Within DFT-r2SCAN, SrCaYRuO6 [Pc] (at 600 K) is found to have a frequency below which heat is carried (50%) of 58 cm-1 and a frequency below which heat is carried (90%) of 188 cm-1. orthorhombic magnesium sulfate (MgSO4) [#63] was studied in DFT-r2SCAN, where its band edge's slope at 300 K (valence edge at a fixed lattice) equals 0.50 meV/K, its band edge's zero point shift (valence edge at a fixed lattice) equals 454 meV and its band edge's shift at 300 K (valence edge at a fixed lattice) equals 530 meV. Conduction electrons in orthorhombic vanadium pentoxide (V2O5) [#43] was studied in r²SCAN + SOC, where its Seebeck coefficient at 300 K (doping 1e+18 per cm³) equals -692 μV/K, its Seebeck coefficient at 300 K (doping 1e+19 per cm³) equals -494 μV/K, its Seebeck coefficient at 300 K (doping 1e+20 per cm³) equals -299 μV/K and its Seebeck coefficient at 300 K (doping 1e+21 per cm³) equals -121 μV/K. Hole carriers in β-gold monoselenide [#12] was studied in r²SCAN + SOC (remark: The undoped crystal's own electrons and holes change the coefficient by 10 μV/K or more up to 10²⁰ per cm³ at 300 K, up to 10²⁰ at 600 K and up to 10²⁰ at 900 K, and the second set's often at heavier doping and lower temperature too. Those values, of which some even have their sign reversed, hang on the overlap, and on giving electrons and holes the same relaxation time. r2SCAN can close a real gap. HSE06 gives these bands a gap of 0.15 eV), where its highest power factor over relaxation time (300 K) equals 8.5 ×10¹⁰ W/(m K² s), its highest power factor over relaxation time (600 K) equals 24 ×10¹⁰ W/(m K² s) and its highest power factor over relaxation time (900 K) equals 40 ×10¹⁰ W/(m K² s). orthorhombic FeSr2O3 [#71] was studied in r²SCAN+U, where its mean on site force constant (Sr) equals 124 N/m, its mean on site force constant (Fe) equals 197 N/m and its mean on site force constant (O) equals 125 N/m. xenotime yttrium phosphate (at T = 300 K) was studied in DFT-r2SCAN, where its frequency below which heat is carried in 100 nm grains (50%) equals 118 cm-1 and its frequency below which heat is carried in 100 nm grains (90%) equals 241 cm-1. Within DFT-r2SCAN, tetragonal LaB2C2 [#127] is found to have a rms displacement along one axis at 298 K (La) of 0.064 Å, a rms displacement along one axis at 298 K (B) of 0.065 Å and a rms displacement along one axis at 298 K (C) of 0.065 Å. Zn4V2O9 [P-3c1] was studied in DFT-HSE06, where its electronic permittivity equals 5.29, its refractive index equals 2.30, its birefringence equals 0.114, its reflectance below the gap equals 0.155 and its electronic polarisability equals 21.2 Å³ per formula unit.